Simulation summary

| Compound | Symmetry | Method | Result |
|---|---|---|---|
| K2Mn3(AsO4)3 | No. 15 | r2SCAN+U | computed whole band gap of the insulating spin 3.05 eV |
| Al7C3N3 | No. 186 | r²SCAN | bulk over shear modulus 1.58; longitudinal sound speed 10.4 km/s; transverse sound speed 6.09 km/s; mean sound speed 6.76 km/s; Debye temperature 902 K; minimum lattice thermal conductivity 2.5 W/(m K) |